Simulation summary

At the r²SCAN level, a Ga atom (bonded to 5 O; to 6 O without the defect; 2.33 Å from the defect) at an O vacancy holding two H (charge +2; as one H on metal and a hydroxyl; the missing O was bonded to 3 Ga; nearest metals Ga at 2.0 Å, Ga at 2.1 Å, Ga at 2.3 Å, Ga at 2.8 Å and Ga at 3.1 Å) in In-Ga-O in the amorphous phase (In:Ga at. ratio 1:2) (remark: such values missed their lab check; a learned potential made the glass) shows a ⁷¹Ga QCC (C_Q) of -16.6 MHz and a η (EFG) of 0.84. At the LAK on r2SCAN geometries level, a Ga atom (neighbours O at 1.87, 2.00, 2.05 and 2.06 Å; H at 1.52 Å; nearest metal Ga at 3.03 Å; 1.52 Å from the defect) at an O vacancy with one H 2.5 Å away (charge -1; as H on metal; the missing O was bonded to 3 Ga; the metals nearest to the vacant site are Ga at 1.1 Å, Ga at 1.6 Å, Ga at 2.5 Å, Ga at 3.1 Å and Ga at 3.4 Å) in Ga₂O₃ in the amorphous state (remark: such values missed their lab check; a learned potential made the glass; metals trap two of the electrons) shows a ⁷¹Ga QCC (C_Q) of -39.7 MHz and a η (EFG) of 0.31. According to LAK on r2SCAN geometries, a Ga atom (bonded to 5 O; 3.91 Å from the defect) at an O vacancy with one H 3.9 Å away (charge +1; as H on metal; the missing O was bonded to 3 Ga; the metals nearest to the vacant site are Ga at 1.8 Å, Ga at 2.1 Å, Ga at 2.4 Å, Ga at 2.9 Å and Ga at 3.2 Å) in Ga-Zn-O in the amorphous phase (Ga:Zn at. ratio 5:1) (remark: such values missed their lab check; a learned potential made the glass; the sign means little, as η is near 1) has a ⁷¹Ga QCC (C_Q) of -19.8 MHz. According to HSE06 on r2SCAN geometries, a Ga atom (bonded to 4 O; 3.34 Å from the defect) at an O vacancy with one H 2.2 Å away (charge -1; as H on metal; the missing O was bonded to 2 Ga and 1 Zn; the metals nearest to the vacant site are Ga at 1.2 Å, Zn at 1.9 Å, Ga at 2.4 Å, Ga at 2.7 Å and Zn at 3.1 Å) in Ga-Zn-O in the amorphous phase (Ga:Zn at. ratio 2:1) (remark: such values missed their lab check; a learned potential made the glass; metals trap two of the electrons) has a ⁷¹Ga QCC (C_Q) of 23.0 MHz.